crystal; method; remark; result
the reaction CH2CH* + O* → CH2C* + OH* on Ru(10-11); harmonic transition-state theory on r²SCAN+rVV10//rev-vdW-DF2; the same calculation in rev-vdW-DF2 missed its lab check on barriers; "log10 of the forward reaction rate per site in s⁻¹ at unit coverages and 200 °C 2.0; log10 of the forward reaction rate per site in s⁻¹ at unit coverages and 300 °C 4.1; log10 of the forward reaction rate per site in s⁻¹ at unit coverages and 400 °C 5.5; log10 of the site-normalized backward rate constant in s⁻¹ at unit coverages, 300 °C 2.8"
the reaction CH2CH* → CH2C* + H* on Mo(111); harmonic transition-state theory on optB88-vdW//rev-vdW-DF2; the same calculation in rev-vdW-DF2 missed its lab check on barriers; "log10 of the forward rate coefficient in s⁻¹ at 200 °C 9.9; log10 of the forward rate coefficient in s⁻¹ at 300 °C 10.5; log10 of the forward rate coefficient in s⁻¹ at 400 °C 10.9; log10 of the site-normalized backward rate constant in s⁻¹ at unit coverages, 300 °C 5.6"